Computed values

compound  space group  system  functional  remark  result
Ga₂IrSr₂  C2/m  -  rev-vdW-DF2  -  D(E) averaged from about 0.4 eV below to about 0.4 eV above E_F 0.673 states/eV per atom
TiRh4Zn2Al  P4/mmm  Hf substituting for Ti, 1 in 4  DFT-HSE06  -  D(E) averaged from about 0.4 eV below to about 0.4 eV above E_F 0.190 states/eV per atom
BiSb3Te6  C2  Se substituting for Te (site 3 of 6), 1 in 18  DFT-r2SCAN  -  D(E) averaged from about 0.4 eV below to about 0.4 eV above E_F 0.534 states/eV per atom
TiWPt2Al4  Pmm2  Pb substituting for Al (site 2 of 4), 1 in 16  OFR2  -  D(E) averaged from about 0.4 eV below to about 0.4 eV above E_F 0.550 states/eV per atom
Y₄AsSe₃  Pm-3m  P_Se defect, 1 in 12  r²SCAN+SOC  -  D(E) averaged from about 0.4 eV below to about 0.4 eV above E_F 0.407 states/eV per atom
GaCuNiSr  R3m  -  DFT-PBEsol  -  D(E) averaged from about 0.4 eV below to about 0.4 eV above E_F 0.551 states/eV per atom
rock-salt GaTe  Fm-3m  Au_Ga defect, 1 in 16  TM  -  D(E) averaged from about 0.4 eV below to about 0.4 eV above E_F 0.377 states/eV per atom
AgZr₂S₄  I4₁/amd  -  GFN1-xTB (tight binding)  -  D(E) averaged from about 0.4 eV below to about 0.4 eV above E_F 1.819 states/eV per atom
Hf4RhAu  P4/mmm  Y substituting for Hf (13-fold site), 1 in 16  DFT-r2SCAN  -  D(E) averaged from about 0.4 eV below to about 0.4 eV above E_F 0.634 states/eV per atom
α-Al₈Cr₅  -  Ge_Al defect (next to 9 Al and 3 Cr), 1 in 16  DFT-PBEsol  -  D(E) averaged from about 0.4 eV below to about 0.4 eV above E_F 0.854 states/eV per atom; DOS spin polarization near E_F 0.14 %; total spin magnetic moment of the cell 5.193 Bohr magnetons; maximum local spin moment 0.657 Bohr magnetons
AgPdY₂  P4/mmm  neutral Pd_Y defect, 32-atom cell  WC  -  D(E) averaged from about 0.4 eV below to about 0.4 eV above E_F 0.691 states/eV per atom
In3Sn  P4/mmm  neutral Sn vacancy, 32-atom cell  DFT-PBEsol  doubtful  D(E) averaged from about 0.4 eV below to about 0.4 eV above E_F 0.481 states/eV per atom
ordered FeIr₂Ga₀.₅Al₀.₅  P4/mmm  -  OFR2  -  D(E) averaged from about 0.4 eV below to about 0.4 eV above E_F 0.689 states/eV per atom; DOS spin polarization near E_F -64.99 %; maximum local spin moment 3.205 Bohr magnetons
CuAg₄  I4/mmm  -  MS1  -  D(E) averaged from about 0.4 eV below to about 0.4 eV above E_F 0.255 states/eV per atom
Pt₃V₂Se₅Te₅  P1  neutral Ptᵢ defect, 30-atom cell  vdW-DF-C09  -  D(E) averaged from about 0.4 eV below to about 0.4 eV above E_F 0.454 states/eV per atom; DOS spin polarization near E_F 35.59 %; total spin magnetic moment of the cell 5.044 Bohr magnetons; maximum local spin moment 1.504 Bohr magnetons
Al₄CuRu₃  Pmmm  -  DFT-PBEsol  -  D(E) averaged from about 0.4 eV below to about 0.4 eV above E_F 0.331 states/eV per atom
Al₃Fe₄Si  P4/mmm  -  optB86b-vdW  -  D(E) averaged from about 0.4 eV below to about 0.4 eV above E_F 1.111 states/eV per atom; maximum local spin moment 0.002 Bohr magnetons
Ga₄NP₂As  P3m1  -  DFT-r2SCAN  -  D(E) averaged from about 0.4 eV below to about 0.4 eV above E_F 0.051 states/eV per atom
ordered Zr₀.₈₇₅Ti₀.₁₂₅N  P4/mmm  neutral V_Zr defect (site 1 of 3), 32-atom cell  DFT-HSE06  -  D(E) averaged from about 0.4 eV below to about 0.4 eV above E_F 0.282 states/eV per atom
BaPtGaSn2  I4mm  -  DFT-PBEsol  -  D(E) averaged from about 0.4 eV below to about 0.4 eV above E_F 0.370 states/eV per atom; Voigt–Reuss–Hill shear modulus 34.89 GPa; Young's modulus (Voigt–Reuss–Hill average) 89.77 GPa; elastic stiffness coefficient c11 117.8 GPa; elastic stiffness coefficient c12 34.17 GPa; elastic stiffness coefficient c13 53.46 GPa
IrSr₆Ba₈  R-3  Rb_Ba defect (12-fold site), 1 in 16  optB88-vdW  -  D(E) averaged from about 0.4 eV below to about 0.4 eV above E_F 0.954 states/eV per atom
Ni₂ZrGe₃  I4/mmm  -  r²SCAN+rVV10  -  D(E) averaged from about 0.4 eV below to about 0.4 eV above E_F 0.382 states/eV per atom
Cu₂AgPd₃  P4/mmm  neutral V_Pd defect (8-fold site), 24-atom cell  DFT-r2SCAN  doubtful  D(E) averaged from about 0.4 eV below to about 0.4 eV above E_F 0.836 states/eV per atom
Zr₅Ge₄  P6₃/mcm  Ta_Zr defect (7-fold site), 1 in 20  vdW-DF3-opt2  -  D(E) averaged from about 0.4 eV below to about 0.4 eV above E_F 0.487 states/eV per atom
NiCoFe₈  P3m1  Al_Fe defect (site 5 of 8), 12.5% Al  WC  doubtful  D(E) averaged from about 0.4 eV below to about 0.4 eV above E_F 1.226 states/eV per atom; DOS spin polarization near E_F -2.40 %; total spin magnetic moment of the cell 2.957 Bohr magnetons; maximum local spin moment 1.406 Bohr magnetons
In₄PdCe  Cmcm  -  PBEsol+D3(BJ)  -  D(E) averaged from about 0.4 eV below to about 0.4 eV above E_F 1.639 states/eV per atom; maximum local spin moment 0.776 Bohr magnetons
Al₉CuAgPt  P4mm  neutral Cᵢ defect, 48-atom cell  N12  -  D(E) averaged from about 0.4 eV below to about 0.4 eV above E_F 0.313 states/eV per atom
Rh₃CoMg₂Ca₄  C2  -  DFT-r2SCAN  -  D(E) averaged from about 0.4 eV below to about 0.4 eV above E_F 0.555 states/eV per atom; DOS spin polarization near E_F -7.89 %; maximum local spin moment 1.752 Bohr magnetons; Ca₂MgRh₂–Ca₂MgCo₂ mixing energy (Immm endmembers as reference) -8.723 meV per atom
MgPt2  I41/amd  Al substituting for Mg, 1 in 8  DFT (LDA)  -  D(E) averaged from about 0.4 eV below to about 0.4 eV above E_F 0.449 states/eV per atom
Ir₆La₂SrSi₆  Fmmm  -  DFT-r2SCAN  -  D(E) averaged from about 0.4 eV below to about 0.4 eV above E_F 0.322 states/eV per atom; SrIr₂Si₂–LaIr₂Si₂ mixing energy (I4/mmm endmembers as reference) 1.462 meV per atom
Ta10Ge5Si  I422  -  DFT-r2SCAN  -  D(E) averaged from about 0.4 eV below to about 0.4 eV above E_F 0.369 states/eV per atom
AgPd₄Sc₃  R-3m  Mg_Sc defect (8-fold site), 1 in 12  DFT-HSE06  -  D(E) averaged from about 0.4 eV below to about 0.4 eV above E_F 0.466 states/eV per atom